First-principles data

Within r2SCAN, amorphous Ta71Al17Y12 oxide (remark: a learned potential made the glass) is found to have a zero-frequency dielectric constant of 14.7. Within r2SCAN with HSE06's shift, a-Sn0.39In0.36Ga0.25O1.695 (remark: a learned potential made the glass) is found to have a refractive index at 633 nm of 2.053. amorphous As39Sb20S26.6Se14.3 was studied in r2SCAN+D3 (remark: a learned potential made the glass), where its energy of formation (E_form) equals -0.0434 eV per atom. Within r2SCAN with HSE06's shift, a-As15Ge7Se78 (remark: a learned potential made the glass; this method failed a lab check: Tauc gap, between like materials) is found to have a calculated Tauc band gap of 1.57 eV. a-Ga0.38In0.34Zn0.28O1.36 was studied in r2SCAN (remark: a learned potential made the glass), where its zero-frequency dielectric constant equals 13.0. Within r2SCAN+rVV10, a-Hf0.55Ti0.45O2 (remark: a learned potential made the glass) is found to have a density ρ of 7.104 g/cm³, an E-modulus of 130 GPa, a ⟨CN_cation⟩ of 6.01, a mean nearest-neighbour bond distance of 2.032 Å and a formation energy relative to the pure elements of -3.54 eV per atom. Within r2SCAN+rVV10, a-Al0.38Hf0.36La0.26OxNy (N/(N+O) = 0.5) (remark: a learned potential made the glass) is found to have a density ρ of 6.650 g/cm³, an E-modulus of 128 GPa, a ⟨CN_cation⟩ of 5.19, a mean nearest-neighbour bond distance of 2.168 Å and a formation energy relative to the pure elements of -2.51 eV per atom. a-Y0.48Ta0.26Zr0.26O1.89 was studied in r2SCAN with HSE06's shift (remark: a learned potential made the glass), where its calculated Tauc band gap equals 4.94 eV and its refractive index at 633 nm equals 2.086.